DFT results

Formula & Space group & System & Functional & Remark & Result \\
\hline
ZrCoPt₂ & P4/mmm & - & PBEsol+DMFT & - & largest lasting moment of a d shell in the paramagnet 0.596 μB; largest instantaneous moment of a d shell 1.531 μB \\
Rb2MnCl6 & Fm-3m & I substituting for Cl, 1 in 24 & PBEsol+DMFT & - & largest lasting moment of a d shell in the paramagnet 3.340 μB; largest instantaneous moment of a d shell 3.546 μB \\
Ba₂RuAlO₆ & R3̄m & neutral Al vacancy (site 1 of 2), calculated in a cell of 40 atoms & PBEsol+DMFT & not the ground state & largest lasting moment of a d shell in the paramagnet 2.292 μB; largest instantaneous moment of a d shell 2.627 μB \\
WCr₃ & Fm3̄m & - & PBEsol+DMFT & - & largest lasting moment of a d shell in the paramagnet 0.123 μB; largest instantaneous moment of a d shell 2.001 μB; mass enhancement of the quasiparticles 1.206 \\
HfCo₄Ag & F4̄3m & Ag-site Pb, substitution level 1/4 & PBEsol+DMFT & - & largest lasting moment of a d shell in the paramagnet 0.580 μB; largest instantaneous moment of a d shell 1.533 μB \\
Fe₇Co₂Al₃ & Immm & - & PBEsol+DMFT & - & largest lasting moment of a d shell in the paramagnet 2.142 μB; largest instantaneous moment of a d shell 2.499 μB \\
ZrVMn₄ & F4̄3m & - & PBEsol+DMFT & - & largest lasting moment of a d shell in the paramagnet 0.670 μB; largest instantaneous moment of a d shell 2.116 μB \\
MnCuFeGe3 & Imma & - & PBEsol+DMFT & - & largest lasting moment of a d shell in the paramagnet 2.028 μB; largest instantaneous moment of a d shell 2.644 μB \\
full-Heusler MnCo₂Ge & - & Co-site Sb, substitution level 1/16 & PBEsol+DMFT & - & largest lasting moment of a d shell in the paramagnet 3.439 μB; largest instantaneous moment of a d shell 3.612 μB \\
Fe₂MnSnN & P4/mmm & - & PBEsol+DMFT & - & largest lasting moment of a d shell in the paramagnet 1.820 μB; largest instantaneous moment of a d shell 2.569 μB \\
SrRuIr₂Ga₄ & R3̄m & Sr-site Ca, substitution level 1/4 & PBEsol+DMFT & - & largest lasting moment of a d shell in the paramagnet 0.074 μB; largest instantaneous moment of a d shell 1.427 μB \\
Cs2AgCuO4 & Amm2 & (010) surface, 5.2 Å film & PBEsol+DMFT & - & largest lasting moment of a d shell in the paramagnet 0.000 μB; largest instantaneous moment of a d shell 0.827 μB \\
MgFeC₂O₆ & R3̄ & Fe-site Cd, substitution level 1/4 & PBEsol+DMFT & - & largest lasting moment of a d shell in the paramagnet 3.875 μB; largest instantaneous moment of a d shell 3.891 μB \\
Ti₃B₄ & Immm & - & PBEsol+DMFT & - & largest lasting moment of a d shell in the paramagnet 0.085 μB; largest instantaneous moment of a d shell 1.574 μB \\
akimotoite (magnesium metasilicate) & - & Si-site Mn, substitution level 1/8 & PBEsol+DMFT & - & largest lasting moment of a d shell in the paramagnet 2.970 μB; largest instantaneous moment of a d shell 3.170 μB \\
niobium monoxide & Pm3̄m & Nb-site Li, x_Li = 16.7% & PBEsol+DMFT & - & largest lasting moment of a d shell in the paramagnet 0.121 μB; largest instantaneous moment of a d shell 1.576 μB \\
ScCo₄Zn & F4̄3m & neutral antisite Co on the Sc sublattice, calculated in a cell of 24 atoms & PBEsol+DMFT & - & largest lasting moment of a d shell in the paramagnet 1.193 μB; largest instantaneous moment of a d shell 1.738 μB \\
TaMnIrRh & I4̄m2 & - & PBEsol+DMFT & - & largest lasting moment of a d shell in the paramagnet 3.042 μB; largest instantaneous moment of a d shell 3.337 μB \\
alpha′-CoFe & - & - & PBEsol+DMFT & - & largest lasting moment of a d shell in the paramagnet 2.312 μB; largest instantaneous moment of a d shell 2.617 μB \\
Hf₂Ti₂N₃(001) & C2/m & t_film = 5.1 Å & PBEsol+DMFT & - & largest lasting moment of a d shell in the paramagnet 0.214 μB; largest instantaneous moment of a d shell 1.492 μB; mass enhancement of the quasiparticles 1.169 \\
YMnPt₆ & P4/mmm & Pt-site Pd (next to 8 Pt and 4 Y), substitution level 1/24 & PBEsol+DMFT & - & largest lasting moment of a d shell in the paramagnet 4.058 μB; largest instantaneous moment of a d shell 4.148 μB \\
SrMnNiGe₂(100) & I4̄m2 & t_film = 4.1 Å & PBEsol+DMFT & - & largest lasting moment of a d shell in the paramagnet 3.548 μB; largest instantaneous moment of a d shell 3.679 μB \\
Cu3Au-type PtNi₃(111) & - & t_film = 4.2 Å & PBEsol+DMFT & - & largest lasting moment of a d shell in the paramagnet 0.608 μB; largest instantaneous moment of a d shell 1.061 μB; mass enhancement of the quasiparticles 3.188 \\
LiLa₂RuO₆ & P2₁/c & - & PBEsol+DMFT & not the ground state & largest lasting moment of a d shell in the paramagnet 2.325 μB; largest instantaneous moment of a d shell 2.646 μB \\